DFT results

Fr1 O8 Se2 Tl1 (R3̄) / r2SCAN meta-GGA / average Fr Bader charge 0.94 e / average Tl Bader charge 1.83 e / average Se Bader charge 2.96 e / average O Bader charge -1.09 e
Al4 Au1 La2 Pt3 (P4̄m2) / r2SCAN meta-GGA / average La Bader charge 1.62 e / average Pt Bader charge -2.83 e / average Au Bader charge -1.72 e / average Al Bader charge 1.74 e
Br5 Cu1 K1 Pu1 (C2/c) / r²SCAN+U / average K Bader charge 0.87 e / average Cu Bader charge 0.58 e / average Pu Bader charge 1.93 e / average Br Bader charge -0.68 e
Br1 Cl5 In6 (C2/m) / r²SCAN+rVV10 / average In Bader charge 0.75 e / average Br Bader charge -0.69 e / average Cl Bader charge -0.76 e
Au4 Ca2 Ga3 Sc1 (P4̄m2) / r2SCAN meta-GGA / average Ca Bader charge 1.45 e / average Sc Bader charge 1.56 e / average Au Bader charge -1.25 e / average Ga Bader charge 0.18 e
Mn1 Pa1 S6 Sr2 (P2₁/c) / r2SCAN meta-GGA / average Sr Bader charge 1.57 e / average Mn Bader charge 1.38 e / average Pa Bader charge 2.29 e / average S Bader charge -1.13 e
Co2 Lu2 Pb1 (Cmmm) / r2SCAN meta-GGA / average Lu Bader charge 1.54 e / average Co Bader charge -0.98 e / average Pb Bader charge -1.12 e
Sr2Ir4Ge3Sb (P-4m2) / r2SCAN meta-GGA / average Sr Bader charge 1.42 e / average Ir Bader charge -1.05 e / average Ge Bader charge 0.29 e / average Sb Bader charge 0.50 e
CaTaNb2O8 (Cmmm) / r2SCAN meta-GGA / average Ca Bader charge 1.61 e / average Ta Bader charge 3.06 e / average Nb Bader charge 2.71 e / average O Bader charge -1.26 e
Br1 F2 Ga1 O6 Pb2 Se2 (P2₁) / r2SCAN meta-GGA / average Pb Bader charge 1.47 e / average Ga Bader charge 2.13 e / average Se Bader charge 2.07 e / average Br Bader charge -0.63 e / average O Bader charge -1.16 e / average F Bader charge -0.79 e
F9 Rb3 V1 Zn2 (P3̄m1) / r²SCAN+U / average Rb Bader charge 0.90 e / average Zn Bader charge 1.52 e / average V Bader charge 1.61 e / average F Bader charge -0.82 e
Ag3CrF6 (R-3c) / r²SCAN+U / average Ag Bader charge 0.81 e / average Cr Bader charge 2.03 e / average F Bader charge -0.74 e
F1 O12 Sc3 Se4 (P6₃) / r2SCAN meta-GGA / average Sc Bader charge 2.19 e / average Se Bader charge 2.13 e / average O Bader charge -1.19 e / average F Bader charge -0.81 e
gallium metaphosphate (Cc) / r2SCAN meta-GGA / average Ga Bader charge 2.18 e / average P Bader charge 3.92 e / average O Bader charge -1.55 e
Ag3 Cs2 F12 Li1 (R3̄) / r2SCAN meta-GGA / average Cs Bader charge 0.95 e / average Li Bader charge 0.93 e / average Ag Bader charge 1.53 e / average F Bader charge -0.62 e
Al1 Sr1 Zn1 (C2/m) / r2SCAN meta-GGA / average Sr Bader charge 1.30 e / average Zn Bader charge -0.97 e / average Al Bader charge -0.33 e